formula	system	functional	remark	result
the aqueous cleavage of the Sn-O bond of Sn(OH)3-OSn(OH)3 (a cluster model of SnO2) by Cl⁻	3 further explicit waters, etchant at 1 mol/L, a path on which the metal first binds the new group	PBE0-D3(BJ)/SMD//B3LYP-D4	this method missed its lab check; includes the metal's uptake of water; the metal may hold too few waters; forms with a further bridge, which can be much lower, were left out	Gibbs energy of the reactant complex relative to the separated reactants (25 °C) -69.0 kJ/mol; Gibbs energy of the first transition state relative to the separated reactants (Sn-Cl forms, 25 °C) -43.7 kJ/mol; Gibbs energy of the intermediate relative to the separated reactants (with the bond whole and a new group other than water on the metal, 25 °C) -94.1 kJ/mol; Gibbs energy of the second transition state relative to the separated reactants (Sn-O breaks, 25 °C) -53.0 kJ/mol; Gibbs energy of the product complex relative to the separated reactants (25 °C) -60.1 kJ/mol
Si-N scission by HF with H3O⁺ (aqueous, H-rich nitride or polysilazane cluster model SiH2(NH2)-NHSiH3)	3 extra explicit H2O, [preassociated etchant] = 1 M, associative mechanism	DLPNO-CCSD(T)/CBS//B3LYP-D4 plus ωB97M-V/SMD solvation	this method missed its lab check	Gibbs energy of the reactant complex relative to the separated reactants (25 °C) -25.6 kJ/mol; Gibbs energy of the first intermediate relative to the separated reactants (adduct, 25 °C) -28.3 kJ/mol; Gibbs energy of the second transition state relative to the separated reactants (4 H transfers, 25 °C) -3.4 kJ/mol; Gibbs energy of the second intermediate relative to the separated reactants (adduct, 25 °C) -63.5 kJ/mol; Gibbs energy of the third transition state relative to the separated reactants (Si-F forms and H transfer, 25 °C) -35.0 kJ/mol; Gibbs energy of the third intermediate relative to the separated reactants (adduct, 25 °C) -71.9 kJ/mol
aqueous Si–N bond cleavage in SiF3-NHSiH3 (Si3N4 cluster model) by H2O with the assistance of NH3	3 added explicit waters, c(etchant) = 1 mol/L, along the associative path	PBE0-D3(BJ)/SMD//B3LYP-D4	this method missed its lab check	Gibbs energy of the reactant complex relative to the separated reactants (25 °C) 21.1 kJ/mol; Gibbs energy of the first intermediate relative to the separated reactants (adduct, 25 °C) 7.0 kJ/mol; Gibbs energy of the second intermediate relative to the separated reactants (adduct, 25 °C) -37.6 kJ/mol; Gibbs energy of the third transition state relative to the separated reactants (H transfer, 25 °C) -9.4 kJ/mol; Gibbs energy of the third intermediate relative to the separated reactants (adduct, 25 °C) -14.3 kJ/mol; Gibbs energy of the fourth intermediate relative to the separated reactants (adduct, 25 °C) -9.8 kJ/mol
the aqueous cleavage of the Ti-N bond of Ti(NH2)3-NHTi(NH2)3 (a cluster model of a nitrogen-rich nitride of Ti) by HO2⁻ (keeping its O-O bond)	3 further explicit waters, etchant at 1 mol/L, direct path with no adduct	r2SCAN-D4/SMD//B3LYP-D4	this method missed its lab check; includes the metal's uptake of water; the metal may hold too few waters; forms with a further bridge, which can be much lower, were left out	Gibbs energy of the reactant complex relative to the separated reactants (25 °C) -283.2 kJ/mol; Gibbs energy of the transition state relative to the separated reactants (Ti-O forms and Ti-N breaks, 25 °C) -263.3 kJ/mol; Gibbs energy of the product complex relative to the separated reactants (25 °C) -331.2 kJ/mol
Ge–H oxidation in Ge(SiH3)F2–H (SiGe model cluster) by HO2⁻(aq)	stepwise oxidation mechanism, 3 additional explicit waters, etchant concentration 1 mol/L	ωB97M-V/SMD//B3LYP-D4	this method missed its lab check	Gibbs energy of the reactant complex relative to the separated reactants (25 °C) 10.5 kJ/mol; Gibbs energy of the intermediate relative to the separated reactants (adduct, 25 °C) -32.2 kJ/mol; Gibbs energy of the product complex relative to the separated reactants (25 °C) -433.1 kJ/mol
aqueous Si–N bond cleavage in Si(NHSiH3)3-NH2 (Si3N4 cluster model) by H2O with the assistance of NH3	3 added explicit waters, c(etchant) = 1 mol/L, along the associative path	ωB97M-V/SMD//B3LYP-D4	this method missed its lab check	Gibbs energy of the reactant complex relative to the separated reactants (25 °C) 24.0 kJ/mol; Gibbs energy of the first transition state relative to the separated reactants (Si-O forms and H transfer, 25 °C) 68.4 kJ/mol; Gibbs energy of the first intermediate relative to the separated reactants (adduct, 25 °C) 65.1 kJ/mol; Gibbs energy of the second transition state relative to the separated reactants (H transfer, 25 °C) 67.1 kJ/mol; Gibbs energy of the second intermediate relative to the separated reactants (adduct, 25 °C) 10.1 kJ/mol; Gibbs energy of the product complex relative to the separated reactants (25 °C) -20.6 kJ/mol
aqueous cleavage of the Sn-O bond of Sn(OH)3-OSn(OH)2CH3 (a cluster model of a tin-oxo resist) by OH⁻	extra explicit H2O: 3, etchant: 1 mol/L, reaction type: hydrolysis	r2SCAN-D4/SMD//B3LYP-D4	this method missed its lab check; includes the metal's uptake of water; the metal may hold too few waters; forms with a further bridge, which can be much lower, were left out	Gibbs energy of the reactant complex relative to the separated reactants (25 °C) -85.9 kJ/mol; Gibbs energy of the transition state relative to the separated reactants (Sn-O breaks, 25 °C) -59.2 kJ/mol; Gibbs energy of the product complex relative to the separated reactants (25 °C) -70.5 kJ/mol
aqueous cleavage of the Si-Sb bond of SiH2(OH)-SbH2 (a cluster model of antimony-doped silicon) by HF2⁻	3 added explicit waters, c(etchant) = 1 mol/L, along the associative path	r2SCAN-D4/SMD//B3LYP-D4	this method missed its lab check	Gibbs energy of the reactant complex relative to the separated reactants (25 °C) 10.6 kJ/mol; Gibbs energy of the first intermediate relative to the separated reactants (adduct, 25 °C) 31.5 kJ/mol; Gibbs energy of the second intermediate relative to the separated reactants (with the bond broken and a new group on the center, 25 °C) 8.3 kJ/mol; Gibbs energy of the third transition state relative to the separated reactants (H transfer, 25 °C) 14.7 kJ/mol; Gibbs energy of the product complex relative to the separated reactants (25 °C) -71.4 kJ/mol
the aqueous oxidation of the In-Sb bond of InCl2(H2O)-SbH2 (a cluster model of InSb) by Br2	3 further explicit waters, etchant at 1 mol/L, one-step oxidation	r2SCAN-D4/SMD//B3LYP-D4	this method missed its lab check; includes the metal's uptake of water; the metal may hold too few waters	Gibbs energy of the reactant complex relative to the separated reactants (25 °C) -5.4 kJ/mol; Gibbs energy of the product complex relative to the separated reactants (25 °C) -217.5 kJ/mol
the aqueous cleavage of the Si-N bond of Si(OH)3-NHSiH3 (a cluster model of silicon nitride) by water (helped by F⁻)	3 further explicit waters, etchant at 1 mol/L, direct path with no adduct	r2SCAN-D4/SMD//B3LYP-D4	this method missed its lab check	Gibbs energy of the reactant complex relative to the separated reactants (25 °C) 2.2 kJ/mol; Gibbs energy of the transition state relative to the separated reactants (Si-O forms, Si-N breaks and H transfer, 25 °C) 67.1 kJ/mol; Gibbs energy of the product complex relative to the separated reactants (25 °C) -27.7 kJ/mol
Si–Ge bond cleavage in Si(GeH3)F2-GeH3 (a cluster model of SiGe) by HF2⁻ in aqueous solution	3 added explicit waters, c(etchant) = 1 mol/L, along the associative path	ωB97M-V/SMD//B3LYP-D4	this method missed its lab check	Gibbs energy of the reactant complex relative to the separated reactants (25 °C) 20.1 kJ/mol; Gibbs energy of the first intermediate relative to the separated reactants (adduct, 25 °C) 1.5 kJ/mol; Gibbs energy of the second transition state relative to the separated reactants (Si-F forms and H transfer, 25 °C) 30.1 kJ/mol; Gibbs energy of the second intermediate relative to the separated reactants (adduct, 25 °C) 10.6 kJ/mol; Gibbs energy of the third transition state relative to the separated reactants (Si-Ge breaks, 25 °C) 32.7 kJ/mol; Gibbs energy of the third intermediate relative to the separated reactants (with the bond broken and a new group on the center, 25 °C) -0.5 kJ/mol
In–P bond cleavage in InCl2(H2O)-PH2 (a cluster model of InP) by OH⁻ in aqueous solution	extra explicit H2O: 3, etchant: 1 mol/L, reaction type: hydrolysis	ωB97M-V/C-PCM//B3LYP-D4	this method missed its lab check; includes the metal's uptake of water; the metal may hold too few waters	Gibbs energy of the reactant complex relative to the separated reactants (25 °C) -57.9 kJ/mol; Gibbs energy of the first transition state relative to the separated reactants (3 H transfers, 25 °C) 39.4 kJ/mol; Gibbs energy of the intermediate relative to the separated reactants (with the bond whole and no new group other than water on the metal, 25 °C) -29.6 kJ/mol; Gibbs energy of the second transition state relative to the separated reactants (In-P breaks, 25 °C) -24.6 kJ/mol; Gibbs energy of the product complex relative to the separated reactants (25 °C) -27.0 kJ/mol
the aqueous cleavage of the Y-O bond of Y(OH)F(H2O)-OY(OH)2(H2O) (a cluster model of Y2O3) by HCl	3 further explicit waters, etchant at 1 mol/L, its parts already together, a path on which the metal first binds the new group	PBE0-D3(BJ)/SMD//B3LYP-D4	this method missed its lab check; includes the metal's uptake of water; the metal may hold too few waters; forms with a further bridge, which can be much lower, were left out	Gibbs energy of the reactant complex relative to the separated reactants (25 °C) -109.2 kJ/mol; Gibbs energy of the first transition state relative to the separated reactants (Y-Cl forms, 25 °C) -89.8 kJ/mol; Gibbs energy of the intermediate relative to the separated reactants (with the bond whole and a new group other than water on the metal, 25 °C) -120.3 kJ/mol; Gibbs energy of the second transition state relative to the separated reactants (Y-O breaks, 25 °C) -80.3 kJ/mol; Gibbs energy of the product complex relative to the separated reactants (25 °C) -90.7 kJ/mol
the aqueous cleavage of the Zn-O bond of Zn(OH)(H2O)2-OZn(OH)(H2O)2 (a cluster model of an oxide of In, Ga, Zn or Sn, such as IGZO or ITO) by HF2⁻	3 further explicit waters, etchant at 1 mol/L, a path on which the metal first binds the new group	PBE0-D3(BJ)/SMD//B3LYP-D4	this method missed its lab check; includes the metal's uptake of water; the metal may hold too few waters; forms with a further bridge, which can be much lower, were left out	Gibbs energy of the reactant complex relative to the separated reactants (25 °C) -36.5 kJ/mol; Gibbs energy of the first transition state relative to the separated reactants (Zn-F forms, 25 °C) -17.4 kJ/mol; Gibbs energy of the intermediate relative to the separated reactants (with the bond whole and a new group other than water on the metal, 25 °C) -37.6 kJ/mol; Gibbs energy of the second transition state relative to the separated reactants (Zn-O forms and Zn-O breaks, 25 °C) 8.0 kJ/mol; Gibbs energy of the product complex relative to the separated reactants (25 °C) -27.3 kJ/mol
Si–N bond-breaking reaction between HF and SiH(OH)2-NHSiH3 (silicon nitride in the cluster approximation) under aqueous conditions	3 added explicit waters, c(etchant) = 1 mol/L, along the associative path	ωB97M-V/C-PCM//B3LYP-D4	this method missed its lab check	Gibbs energy of the reactant complex relative to the separated reactants (25 °C) 26.2 kJ/mol; Gibbs energy of the first transition state relative to the separated reactants (Si-F forms, 25 °C) 53.8 kJ/mol; Gibbs energy of the intermediate relative to the separated reactants (adduct, 25 °C) -14.5 kJ/mol; Gibbs energy of the second transition state relative to the separated reactants (Si-N breaks, 25 °C) -7.1 kJ/mol; Gibbs energy of the product complex relative to the separated reactants (25 °C) -39.6 kJ/mol
H3O⁺-assisted hydrolytic cleavage of the Si–O linkage of SiF3-OGe(OH)3 (a molecular model of SiGe oxide) in water	3 added explicit waters, c(etchant) = 1 mol/L, along the associative path	ωB97M-V/C-PCM//B3LYP-D4	this method missed its lab check; probably too high, as the hydronium must stay beside the bond	Gibbs energy of the reactant complex relative to the separated reactants (25 °C) 39.6 kJ/mol; Gibbs energy of the first transition state relative to the separated reactants (Si-O forms, 25 °C) 63.9 kJ/mol; Gibbs energy of the first intermediate relative to the separated reactants (adduct, 25 °C) 54.4 kJ/mol; Gibbs energy of the second transition state relative to the separated reactants (H transfer, 25 °C) 72.8 kJ/mol; Gibbs energy of the second intermediate relative to the separated reactants (adduct, 25 °C) 77.9 kJ/mol; Gibbs energy of the third intermediate relative to the separated reactants (adduct, 25 °C) 62.1 kJ/mol